[DFT (r2SCAN)] H_O (one H on an O site) in amorphous Ga₂O₃, charge -1, with H bonded to Ga at 1.64 Å, Ga at 1.81 Å, and 2.35 Å from the nearest O (remark: a learned potential made the glass; this method's wavenumbers just missed their lab check): top harmonic frequency among the H vibrations = 1643 cm-1, Bader charge of the hydrogen atom = -0.48 e
[DFT (r2SCAN)] interstitial H in amorphous In-Ga-Zn oxide (In:Ga:Zn = 2:1:3), charge -1, with H bonded to Zn at 1.59 Å, Zn at 1.65 Å, and 2.34 Å from the nearest O (remark: a learned potential made the glass; this method's wavenumbers just missed their lab check): top harmonic frequency among the H vibrations = 1839 cm-1, Bader charge of the hydrogen atom = -0.41 e
[DFT (r2SCAN)] O vacancy holding one H in amorphous In-Hf oxide (In:Hf = 5:1), charge +1, with H bonded to In at 2.05 Å, In at 2.11 Å, In at 2.30 Å, and 2.54 Å from the nearest O (remark: a learned potential made the glass; this method's wavenumbers just missed their lab check): top harmonic frequency among the H vibrations = 1118 cm-1, Bader charge of the hydrogen atom = -0.53 e
[DFT (r2SCAN)] O vacancy holding one H in amorphous Ga-Zn oxide (Ga:Zn = 1:1), charge -1, with H bonded to Ga at 1.57 Å, Ga at 2.02 Å, and 2.21 Å from the nearest O (remark: a learned potential made the glass; this method's wavenumbers just missed their lab check): top harmonic frequency among the H vibrations = 1937 cm-1, Bader charge of the hydrogen atom = -0.45 e
[DFT (r2SCAN)] hydrogen–vacancy complex (one H in V_O) in low-density amorphous InGaZnO₄ with ρ = 4.75 g/cm³, charge +1, with H bonded to Ga at 1.63 Å, Zn at 1.94 Å, and 2.74 Å from the nearest O (remark: a learned potential made the glass; this method's wavenumbers just missed their lab check): top harmonic frequency among the H vibrations = 1599 cm-1, Bader charge of the hydrogen atom = -0.43 e
[DFT (r2SCAN)] H_O (one H on an O site) in amorphous In-Ga-Zn oxide with In:Ga:Zn = 10:1:1, charge +1, with H bonded to In at 1.84 Å, In at 2.05 Å, and 2.36 Å from the nearest O (remark: a learned potential made the glass; this method's wavenumbers just missed their lab check): top harmonic frequency among the H vibrations = 1546 cm-1, Bader charge of the hydrogen atom = -0.46 e
[DFT (r2SCAN)] interstitial H in amorphous In-Ga-Zn oxide (In:Ga:Zn = 5:1:6), charge -1, with H bonded to Zn at 1.64 Å, Zn at 1.71 Å, and 2.65 Å from the nearest O (remark: a learned potential made the glass; this method's wavenumbers just missed their lab check): top harmonic frequency among the H vibrations = 1634 cm-1, Bader charge of the hydrogen atom = -0.43 e
[DFT (r2SCAN)] H_O (one H on an O site) in amorphous In-Ga-Zn oxide with In:Ga:Zn = 3:1:2, charge +1, with H bonded to Zn at 1.65 Å, Zn at 1.72 Å, and 2.82 Å from the nearest O (remark: a learned potential made the glass; this method's wavenumbers just missed their lab check): top harmonic frequency among the H vibrations = 1441 cm-1, Bader charge of the hydrogen atom = -0.44 e